First-principles data

LC-ωPBE predicts that a threefold-coordinated C atom with one dangling bond and three Si neighbours, near the interface between SiO2 and the polar (0001) and (000-1) faces of 4H-SiC (model no. 3) (0.8 Å into the 4H-SiC from interface 2, the C face, (000-1), of 4H-SiC against SiO2, total charge 0, reaction: C• + H2 → C-H + H) (remark: one path at one site in one model; the same calculation in HSE06 missed its lab check) has a ΔEIS vs. DB⁰ + H2(g) of 0.86 eV, a transition-state energy, ETS, with the bare neutral dangling bond and H2 in the gas phase as the energy zero of 0.98 eV, a final-state energy on the reaction path, measured from the unreacted neutral dangling bond and isolated H2 of 0.57 eV and a reaction energy at infinite separation of reactants and products of 0.07 eV.
r2SCAN+rVV10 gives a Si dangling bond (backed by three N) near the interface of Si3N4 on GaN(1-100) (5.0 Å into the amorphous Si3N4 from interface 2, total charge 0, reaction: Si• + H2 → Si-H + H) (remark: one path at one site in one model; the released atom ends up bonded, not free; an end point may not be fully relaxed; the bonds that change differ from those named; not checked against measurements) a ΔEIS vs. DB⁰ + H2(g) of 0.51 eV and a reaction energy at infinite separation of reactants and products of 0.87 eV.
RPBE predicts that a N3≡Si• dangling bond near the Si3N4/Al0.25Ga0.75N polar-face interfaces (5.1 Å into the amorphous Si3N4 from interface 2, the N face, (000-1), of Al0.25Ga0.75N against Si3N4, total charge 0, reaction: Si• + H2 → Si-H + H) (remark: one path at one site in one model; not checked against measurements) has a ΔEIS vs. DB⁰ + H2(g) of 0.69 eV, a transition-state energy, ETS, with the bare neutral dangling bond and H2 in the gas phase as the energy zero of 1.22 eV, a final-state energy on the reaction path, measured from the unreacted neutral dangling bond and isolated H2 of 1.18 eV and a reaction energy at infinite separation of reactants and products of 0.83 eV.
LC-ωPBE gives silicon dangling bond with two Si neighbors and one O neighbor, near the interface between Si(001) and HfSiO4 (0.6 Å into the Si from interface 2, the lower (001) face of Si against HfSiO4, total charge 0, reaction: Si• + H2 → Si-H + H) (remark: one path at one site in one model; the released atom ends up bonded, not free; the same calculation in HSE06 missed its lab check) a ΔEIS vs. DB⁰ + H2(g) of 0.15 eV, a transition-state energy, ETS, with the bare neutral dangling bond and H2 in the gas phase as the energy zero of 1.22 eV, a final-state energy on the reaction path, measured from the unreacted neutral dangling bond and isolated H2 of -0.43 eV and a reaction energy at infinite separation of reactants and products of 0.92 eV.
LC-ωPBE predicts that a Si dangling bond (backed by three Si, a centre of the Pb family) near the interface of SiO2 on (001) silicon (model 2) (1.1 Å into the Si from interface 1, total charge 0, reaction: Si• + H2 → Si-H + H) (remark: one path at one site in one model; the released atom ends up bonded, not free; the same calculation in HSE06 missed its lab check) has a ΔEIS vs. DB⁰ + H2(g) of 0.19 eV, a transition-state energy, ETS, with the bare neutral dangling bond and H2 in the gas phase as the energy zero of 1.39 eV and a reaction energy at infinite separation of reactants and products of 1.04 eV.